{"formula": "InGaZnO4 in the amorphous phase", "case": "In atom (bonded to 5 O and 1 H; to 6 O without the defect; 2.03 Å from the defect) at an O vacancy holding one H (charge -1; as H on metal; the missing O was bonded to 2 In and 2 Zn; nearest metals Zn at 1.6 Å, Zn at 2.2 Å, In at 2.3 Å, In at 2.6 Å and Zn at 3.1 Å)", "xc": "DFT (r2SCAN)", "remark": "not checked against measurements; a learned potential made the glass; it may ionize in a larger cell; metals trap two of the electrons, and in HSE06 such forms are almost never as stable as charge +1; includes a lasting rearrangement of the glass; without the cell's charged background, about 0.2 eV higher per unit of positive charge; with the core hole its sign may differ", "initial-state indium 1s core-electron binding energy minus its mean value in the film without defects [eV]": 0.08, "initial-state contribution to the In 1s binding energy shift, referenced to the same atom with no defect present [eV]": 0.07}